First-principles data

AgPdRb2F6 [I4/mmm], substitutional calcium impurity at the rubidium site, 1 out of 6 by vdW-DF => DOS within ~0.4 eV of EF 0.327 states/eV per atom
Sc2Co3Si [P63/mmc], neutral Co-on-Sc antisite, 36-atom cell by r²SCAN+rVV10 => DOS within ~0.4 eV of EF 0.723 states/eV per atom, spin polarization around the Fermi energy -34.20 %, total spin magnetic moment of the cell 16.53 Bohr magnetons, largest on-site spin moment 1.780 Bohr magnetons
TaCrC2 [R-3m], substitutional manganese impurity at the chromium site, x_Mn = 14.3% by optB86b-vdW => DOS within ~0.4 eV of EF 0.553 states/eV per atom, spin polarization around the Fermi energy 26.50 %, total spin magnetic moment of the cell 11.13 Bohr magnetons, largest on-site spin moment 2.017 Bohr magnetons
PtCoMn6 [P4/mmm], neutral platinum-on-cobalt antisite defect, cell size N_atoms = 32 by BEEF-vdW (remark: doubtful: the cells may be in different spin or electronic states, so their differences needn't come from the stated change) => DOS within ~0.4 eV of EF 0.795 states/eV per atom, spin polarization around the Fermi energy -11.94 %, total spin magnetic moment of the cell 9.237 Bohr magnetons, largest on-site spin moment 2.657 Bohr magnetons
CoLaC [P42/mmc], neutral carbon-on-cobalt antisite defect, cell size N_atoms = 24 by r²SCAN+rVV10 (remark: doubtful) => DOS within ~0.4 eV of EF 0.355 states/eV per atom, spin polarization around the Fermi energy -5.38 %, total spin magnetic moment of the cell 1.471 Bohr magnetons, largest on-site spin moment 1.585 Bohr magnetons
RhNb3 [P4/mmm] by HSEsol => DOS within ~0.4 eV of EF 0.655 states/eV per atom
1T-HfTe2 [P-3m1], substitutional strontium impurity at the hafnium site, 1 out of 9 by r2SCAN meta-GGA => DOS within ~0.4 eV of EF 0.273 states/eV per atom
Ni5V [C2/m] by DFT (PBEsol) => DOS within ~0.4 eV of EF 1.115 states/eV per atom
SnYMg14 [P-6m2] by N12-SX => DOS within ~0.4 eV of EF 0.405 states/eV per atom
SnZn6Ag6 [C2/m], substitutional copper impurity at the silver site (site 3 of 3), 1 out of 12 by HSE12 => DOS within ~0.4 eV of EF 0.211 states/eV per atom
RhGe4 [P3121], substitutional lead impurity at the germanium site (site 1 of 3), 1 out of 24 by BEEF-vdW => DOS within ~0.4 eV of EF 0.289 states/eV per atom
CoSrO2Br [Cmcm] by vdW-DF-cx => DOS within ~0.4 eV of EF 0.534 states/eV per atom, spin polarization around the Fermi energy -96.23 %, largest on-site spin moment 1.631 Bohr magnetons
Al3AgLa12 [P4/mmm] by DFT (PBEsol) => DOS within ~0.4 eV of EF 1.213 states/eV per atom
Pd6CaAs4 [P-6m2], substitutional zinc impurity at the arsenic site (9-fold site), 1 out of 12 by r²SCAN+SOC => DOS within ~0.4 eV of EF 0.454 states/eV per atom
CoMo2W2 [P1] by r2SCAN meta-GGA => DOS within ~0.4 eV of EF 0.711 states/eV per atom, spin polarization around the Fermi energy 1.98 %, largest on-site spin moment 1.843 Bohr magnetons
Ta5Ti3C8 [C222], neutral Ti vacancy (site 2 of 2), 32-atom cell by OFR2 => DOS within ~0.4 eV of EF 0.255 states/eV per atom